wurtzite Al₀.₆₇Sc₀.₃₃N(0001) film sandwiched between two Pt(111) electrodes under short-circuit boundary conditions, 8 cation planes thick, ordered alloy with zigzag chains of the rarer cation, fcc Pt strained to fit the film, abrupt single-domain model, polarized from bottom to top, with one added H atom in the layer of cation plane 4 from the bottom, one per 55 Å², neutral cell by r2SCAN+rVV10 (remark: not checked against measurements) => distance from the added H to the nearest Sc after relaxation 2.18 angstrom, distance from the added H to the nearest N after relaxation 1.03 angstrom, distance from the added H to the nearest Al after relaxation 2.10 angstrom